First-principles data

We ran hybrid DFT (HSE06) on the (010) surface of MgLa3Pt2AuIn2 (space group Amm2) (13.2 Å film) and found that its D(E) averaged from about 0.2 eV below to about 0.2 eV above E_F is 0.588 states/eV per atom.

When P substituting for O in 2H-CuAlO2 (space group P63/mmc) (1 in 16) is calculated with MACE-MPA-0+D3(BJ) (machine-learned potential), the substitution energy is 7.21 eV.